Computed values

compound & system & theory & remark & result \\
\hline
unsupported (011) nanosheet comprising 8 cationic layers of orthorhombic Pca21-HfO₂ & polar axis c, in-plane lattice relaxed, with areas as cut, with 1 × (OH⁻ added on the positive face and H⁺ added on the negative face) per 37 Å² cell & r2SCAN+rVV10 & not checked against measurements; sensitive to the arrangement of H; the k-mesh can miss a band edge & ionisation energy E_I on the P+ side 7.10 eV; ionization energy of the negative polar surface 6.08 eV; EA (positive polar face) 2.66 eV; electron affinity E_vac − E_C on the side with negative bound polarization charge 1.64 eV; calculated band-gap energy (counting any surface states) 4.44 eV \\
free-standing β-Ga₂O₃ (100) slab (C2/m phase) with 6 cation layers & 2×1 slab with HCl adsorbed on both sides, 2 per 35 Å² on each, indexed to a 12.2 × 3.0 × 5.8 Å cell & one-shot HSE06 on r2SCAN+rVV10 orbitals and geometries & this method missed its lab check; sensitive to the arrangement of H; the k-mesh can miss a band edge & mean bulk-based ionization potential (IP) of the top and bottom surfaces 8.75 eV \\
free-standing Al₂O₃(001) (θ parent phase, C2/m, thickness of 6 cation layers) & Miller indices referred to a 11.8 × 2.9 × 5.6 Å cell, under -2% biaxial strain, clean surfaces & HSE06 on r2SCAN+rVV10 geometries & this method missed its lab check; the k-mesh can miss a band edge & mean bulk-based ionization potential (IP) of the top and bottom surfaces 7.95 eV \\
a free-standing (111) film of 8 cation layers cut from monoclinic (P21/c) Hf0.5Zr0.5O2 & Hf and Zr in alternate planes, with 4 × (O replaced by 2 F) on each face per 49 Å² cell & r2SCAN+rVV10 & the same calculation in HSE06 missed its lab check; the k-mesh can miss a band edge & bulk-referenced IP of the surface with the higher vacuum energy 9.88 eV; E_vac − E_VBM(bulk) on the side with the lower vacuum level 9.86 eV \\
unsupported (011) nanosheet comprising 8 cationic layers of orthorhombic Pca21-ZrO₂ & polar axis along c, 1 NH₃ adsorbed on each surface per 38 Å² cell & r2SCAN+rVV10 & not checked against measurements; it may have no barrier to the lower form; sensitive to the arrangement of H; only metastable; the k-mesh can miss a band edge & ionisation energy E_I on the P+ side 3.81 eV; ionization energy of the negative polar surface 5.74 eV; EA (positive polar face) 1.82 eV; electron affinity E_vac − E_C on the side with negative bound polarization charge 3.76 eV; calculated band-gap energy (counting any surface states) 1.99 eV \\